Computed values

With rev-vdW-DF2, we obtain for pentascandium octachloride (Sc5Cl8) (C2/m) (remark: not checked against measurements; has imaginary modes; open d shells are described poorly without a U) a heat of formation of -1.96 eV per atom.
Calculations on the gas-phase reaction AlH(CH3)2 + HI → AlH(CH3)I + CH4 with r2SCAN-D4//ωB97X-D3(BJ) (remark: the same calculation in ωB97M-V missed its lab check on activation energies) yield an enthalpy of activation at 298 K (singlet pathway, from separated reactants) of -15.3 kJ mol⁻¹.
With B2GP-PLYP-D3(BJ)//ωB97X-D3(BJ), we obtain for the gas-phase dissociative ionization e⁻ + SnMe3(OPh) → SnMe3⁺ + OPh + 2 e⁻ (remark: not checked against measurements; spin-contaminated) a reaction threshold energy from thermochemistry at 0 K of 9.46 eV.
Calculations on a 2-atom W cluster on bare GaN(10-10) (lowest form found, unreacted with the surface) with rev-vdW-DF2 (remark: the same calculation in r2SCAN+rVV10 missed its lab check; rests on an intact structure that is metastable against reacting with the surface) yield a cluster binding energy per atom vs. separated adatoms on the surface (positive = bound) of 0.62 eV, a detachment energy of one atom to an isolated adatom of 1.25 eV, an E/atom above the bulk metal of 3.15 eV and a cluster binding energy per atom with respect to atoms in vacuum (> 0 if bound) of 5.58 eV.
Calculations on the dissociation of adsorbed SiHN(CH3)2 into adsorbed SiN(CH3)2 and H on the Co/Si-terminated CoSi(100) surface with rev-vdW-DF2 yield a stretched Si-H bond length in the TS geometry (bond breaking) of 2.42 Å, an absolute value of the transition-state imaginary frequency, frozen slab of 333 cm-1, a Q_ads^TS (Bader, net) of 0.34 e and a zero-point energy contribution to the forward activation barrier of -0.07 eV.
Calculations on an O atom (neighbours Ga at 1.89 Å (which has 4 O), Ga at 1.91 Å (4 O), Zn at 2.08 Å (4 O), Zn at 2.14 Å (4 O); 2.8 Å from the defect) at an O vacancy (charge 0; the missing O was bonded to 2 Ga and 1 Zn; nearest metals Ga at 1.3 Å, Zn at 1.9 Å, Ga at 2.5 Å, Ga at 3.1 Å and Zn at 3.4 Å) in amorphous InGaZnO4 (1 eV broadening, energy scale calibrated to ZnO's measured peak) with r2SCAN with half a core hole (remark: such values missed their lab check; a learned potential made the glass) yield an O K-edge absorption onset at a cross section of 0.25 Mb of 532.95 eV, a center of mass of the O K-edge XAS spectrum between 528 and 548 eV of 539.04 eV, a location of the 1st of 2 maxima in the O K-edge absorption cross-section of 535.6 eV and an O K-edge absorption peak energy (2nd of 2 peaks) of 546.2 eV.
Calculations on the reaction dmbd* → CH3C(CH)C(CH2)CH3* + H* on Ru(10-11) (dmbd: 2,3-dimethylbutadiene) with RPBE//rev-vdW-DF2 yield a barrier height from the adsorbed reactant to the transition state of 0.53 eV and a transition-state energy referenced to the vapor-phase reactant of -0.51 eV.
Calculations on charge-compensated Gd/Ga co-doped polar orthorhombic ZrO2 (Pca2_1) with Gd on 6.25% and Ga on 6.25% of cation sites and vacancies on 3.12% of O sites (stress-free, one quasi-random Zr28Gd2Ga2O62 cell) with r2SCAN+rVV10 yield a Born effective charge Z* of Gd (average) of 4.02 e, a Born effective charge Z* of Zr (average) of 5.30 e, a Born effective charge Z* of Ga (average) of 3.43 e and a Born effective charge Z* of O (average) of -2.63 e.
With r2SCAN+rVV10, we obtain for the ligand transfer F* + SiCl2(CH3)2 → Cl* + SiFCl(CH3)2, which hands Cl to a top Al atom (originally bonded to 4 F and 2 O) on amorphous AlOF (1.39 nm² cell) (remark: one site of one small amorphous model; the starting site has a lower form) a bond length of the newly formed Cl–Al bond in the product state of 2.60 Å.
With transition-state theory on r2SCAN+rVV10, we obtain for the reaction SiH4(g) → SiH3* + H* (dissociative adsorption; SiH3 goes to the As atom and H to the Ga atom) at a threefold atom at the trench's edge and the dimer atom that it bears (bare Ga and bare As) on clean GaAs(001) with the β2(2×4) reconstruction (2.55 nm² cell) (remark: this method missed its lab check on barriers) a decadic logarithm of the rate per available site in 1/s, from the gas phase over the barrier, at 1 Torr and 400 °C of -2.7, a decadic logarithm of the rate per available site in 1/s, from the gas phase over the barrier, at 1 Torr and 550 °C of -1.6, a decadic logarithm of the rate per available site in 1/s, from the gas phase over the barrier, at 1 Torr and 700 °C of -0.9, a log10 of the rate constant in s⁻¹ from the adsorbed state at 400 °C of 4.0, a log10 of the rate constant in s⁻¹ from the adsorbed state at 550 °C of 5.4 and a log10 of the rate constant in s⁻¹ from the adsorbed state at 700 °C of 6.3.
Calculations on manganese replacing tantalum in B-tantalum(V) oxide (with the pure elements as reservoirs) with r2SCAN with HSE06 band edges (remark: not checked against measurements) yield a formation energy for EF in the middle of the band gap of 5.26 eV and a stable charge state q at midgap EF of -1 e.
With LC-ωPBE-D3(BJ)/SMD//B3LYP-D4 with no outer waters and a literature proton hydration energy, we obtain for the aqueous half-reaction [Cu(CN)(H2O)4]⁺ + e⁻ ⇌ [Cu(CN)(H2O)3] + H2O (ligand, in any protonation state: cyanide) (remark: the same calculation in ωB97M-V/SMD missed its lab check; the method's mean absolute error on like measurements is 0.44 V) an E° vs SHE of 0.92 V.
Calculations on the reaction N-H* + HfCl4 → N-HfCl3* + HCl at a full inhibitor layer of benzoic acid (bound by PhCOOH + NH2* → C7H5O2* + NH3; 4.3 per nm²) on amorphous Si3N4 with 4.3×10¹⁴ cm⁻² NH2 and 4.3×10¹⁴ cm⁻² NH (1.16 nm² cell) with rev-vdW-DF2//r2SCAN+rVV10 (remark: not checked against measurements; from a constrained structure, not a true saddle; its edge-sharing tetrahedra may be unusually reactive; one patch of a glass that a learned potential made; the slab has a lower form) yield a ΔETS (vs. separated reactants) of 3.01 eV, an activation energy from the adsorbed state of 3.34 eV and a ΔETS, inhibited minus uninhibited surface, each at its best site of 4.08 eV.
Calculations on randomly distributed O interstitials in ruthenium monoaluminide (RuAl) (Pm-3m) (11.8 per 100 lattice sites) with GGA-PBEsol yield a typical O–O nearest-neighbor distance of 2.95 Å, a typical separation of O from its nearest Al neighbour of 1.82 Å, a typical separation of O from its nearest Ru neighbour of 2.09 Å, a typical Al–Al nearest-neighbor distance of 2.82 Å, a typical separation of Al from its nearest Ru neighbour of 2.51 Å and a typical Ru–Ru nearest-neighbor distance of 2.94 Å.
With GGA-PBEsol, we obtain for La2Rh3Si5 (Ibam) (r2SCAN structure, axes c < a < b) a ballistic conductance per unit area across the (001) plane of 0.363 ×10¹⁵ S/m², a ballistic conductance per unit area across the (100) plane of 0.249 ×10¹⁵ S/m², a ballistic conductance per unit area across the (010) plane of 0.301 ×10¹⁵ S/m², a ballistic conductance per unit area across the (110) plane of 0.281 ×10¹⁵ S/m², a ballistic conductance per unit area across the (101) plane of 0.337 ×10¹⁵ S/m² and a ballistic conductance per unit area across the (011) plane of 0.355 ×10¹⁵ S/m².
Calculations on polar orthorhombic (Pca21) ZrO2 with Er on 6.25% of the cation sites and compensating vacancies on 1.56% of the O sites ((001) film at +2% biaxial strain, one quasi-random Zr30Er2O63 cell, single domain, axis 1 the long one and 3 along the polarization as counted from fluorite) with r2SCAN+rVV10 (remark: not checked against measurements) yield a piezoelectric stress constant e33 of -2.07 C/m2, a piezoelectric stress constant e31 of -2.61 C/m2, a piezoelectric stress constant e32 of -2.04 C/m2, a piezoelectric stress constant e15 of -0.47 C/m2 and a piezoelectric stress constant e24 of 0.54 C/m2.
With r²SCAN, we obtain for a 180° wall with an (010) wall plane in the polar o-phase (Pca2_1) of HfO2 (with the tetragonal pattern kept and the polar layers shifted by half a cell, at +2% biaxial strain across the polar axis) (remark: not checked against measurements) a domain wall energy per unit area of 233.7 mJ/m², a barrier for the whole wall to move one step, with oxygen staying in its cation tetrahedron of 42.5 mJ/m² and a change in polarization across the wall, with oxygen staying in its cation tetrahedron of 87.5 μC/cm2.
With ωB97X-D3(BJ), we obtain for the pre-reactive complex for gas-phase ligand exchange between MoOF4 and SiH(CH3)3 to form MoH(O)F3 and SiF(CH3)3 (singlet) a ΔS with respect to the free reactants at 298 K and 1 bar of -145.8 J/(mol K), a bond length d_Mo–Si of the additional bond between the two reacting species of 3.49 Å, a Mayer bond order of the additional Mo–Si bond between the two reactants of 0.14 and a Hirshfeld charge of the first reactant fragment of -0.09 e.
Calculations on H3O⁺-assisted Si–O scission of SiF3-OSi(NH2)3 (SiON cluster model) by HF in water (3 further explicit waters, etchant at 1 mol/L, its parts already together, associative path) with r2SCAN-D4/SMD//B3LYP-D4 (remark: this method missed its lab check) yield a free-energy change at 25 °C on going from the separated reactants to the fourth transition state (in which Si–O breaks and H is transferred) of -37.7 kJ mol⁻¹ and a G(product complex) − G(separated reactants) at 25 °C of -55.4 kJ mol⁻¹.
Calculations on Pt_5 on O-terminated TiN(111), O filling every site of the next N layer (lowest form found, unreacted with the surface) with GGA-PBEsol (remark: the same calculation in r2SCAN+rVV10 missed its lab check; rests on an intact structure that is metastable against reacting with the surface; the program warned about an electronic state; a cluster changed between flat and heaped in this method; an idealized termination; the flat form isn't level) yield a cluster binding energy per atom with respect to atoms in vacuum (> 0 if bound) of 4.01 eV.
Calculations on the etch step (*O)2SiF2 + PF3(g) → (*O)SiF3 + *OPF2 (PF3 breaking the Si-O back bond) on α-quartz SiO2(0001) with a geminal silanol density of 9.7 nm⁻² (1.44 nm² cell) with rev-vdW-DF2//r2SCAN+rVV10 (remark: r2SCAN+rVV10 missed its lab check on barriers) yield an activation barrier relative to the adsorbed reactants of 2.88 eV, a transition state energy ETS referenced to the free reactants of 2.68 eV, an energy barrier for the reverse reaction of 0.86 eV and an overall activation barrier ΔE‡ (largest uphill difference between any state and a subsequent one) of 2.88 eV.
With HSE06 + a hydrogenic model with r2SCAN's band mass, we obtain for a sodium interstitial in zinc-blende gallium(III) antimonide (remark: an unsure finite-size correction; a lower state may be missing; spin-orbit coupling matters here, and is left out; this method missed its lab check) an ε(+1/0) − Ev of 0.88 eV and an Ec − ε(+1/0) of 0.00 eV.
Calculations on Rh(cyclo[CH2CH2CHCHCH2CHCHCH])Cp adsorbed on Rh(111) with RPBE//rev-vdW-DF2 (remark: the same calculation in rev-vdW-DF2 missed its lab check; a bond is so stretched that an adsorbate may be little more than its pieces) yield a formation energy relative to Rh(s), CH4(g) and H2(g) of 16.13 eV.
Calculations on an O atom (bonded to 1 In and 3 Zn; 3.20 Å from the defect) at an O vacancy (charge 0; the missing O was bonded to 2 In and 3 Zn; nearest metals Zn at 1.7 Å, In at 2.0 Å, Zn at 2.2 Å, Zn at 2.6 Å and In at 2.6 Å) in amorphous InZnO_x (In/Zn = 1/1) with r²SCAN (remark: not checked against measurements; a learned potential made the glass; with the core hole its sign may differ) yield an initial-state oxygen 1s core-electron binding energy minus its mean value in the film without defects of 0.20 eV and an initial-state O 1s core-level binding energy shift relative to the same atom in the defect-free structure of -0.10 eV.
With ωB97M-V//ωB97X-D3(BJ), we obtain for gaseous AgCl(PMe3) (name: chloro(trimethylphosphine)silver) (remark: not checked against measurements; the ion is at best metastable; a dipole-bound anion wouldn't show in this basis) an AEA of -0.11 eV.
With RPBE//PBE0-D3(BJ), we obtain for the gas-phase reaction cyclo[CH2CH2CH2CH2CHCH] → cyclo[CH2CH2CH2CHCHCH] + H (remark: not checked against measurements) a reaction enthalpy at 298 K of 316.1 kJ mol⁻¹.
With scalar-relativistic r2SCAN, we obtain for an isolated pair of neutral Li and Hf atoms (lowest electronic state found, spin-unrestricted) a twice the total spin projection (2S_z) at 1.5 Å of 1, a twice the total spin projection (2S_z) at 1.6 Å of 1, a twice the total spin projection (2S_z) at 1.8 Å of 3, a twice the total spin projection (2S_z) at 2 Å of 3, a twice the total spin projection (2S_z) at 2.2 Å of 3 and a twice the total spin projection (2S_z) at 2.4 Å of 3.
With DD-PBE0 + transition-state theory with r2SCAN prefactors, we obtain for an O vacancy with two H inside, in amorphous InGaO (cation ratio In:Ga = 1:1) (mean over sites) (remark: a learned potential made the glass; not checked against measurements; a larger cell would probably lower r2SCAN's barrier at some sites) a log10 of the rate per second for two metal-bound H converting to H2, lowest-barrier path, charge 0, at 100 °C of -6.7, a log10 of the rate per second for two metal-bound H converting to H2, lowest-barrier path, charge 0, at 250 °C of -0.9 and a log10 of the rate per second for two metal-bound H converting to H2, lowest-barrier path, charge 0, at 400 °C of 2.3.
Calculations on the solute In on the (100) surface of Cu (Fm-3m) (unreconstructed, with the step along [011], on the vicinal (9 -1 1) surface with terraces 11.4 Å wide, one In per 7.6 Å of step, with In as an adatom on the terrace) with GGA-PBEsol (remark: converged only to about 0.04 eV) yield a work function minus that of the bare surface of -0.20 eV.
With HSE, we obtain for a nickel interstitial in wurtzite cadmium(II) sulfide (remark: a lower state may be missing; this method missed its lab check on levels) an emission FWHM at 300 K for electron capture in charge state +2 of 0.40 eV.
With scalar-relativistic MP2, we obtain for a pair of neutral N and Te atoms in vacuum (lowest electronic state found, spin-unrestricted) (remark: unlike r2SCAN's) a twice the total spin projection (2S_z) at 1 Å of 1.
Calculations on the gas-phase dissociative electron attachment e⁻ + InMe(OH) → InMe⁻ + OH with B2GP-PLYP-D3(BJ)//ωB97X-D3(BJ) (remark: not checked against measurements) yield a reaction threshold energy from thermochemistry at 0 K of 2.31 eV.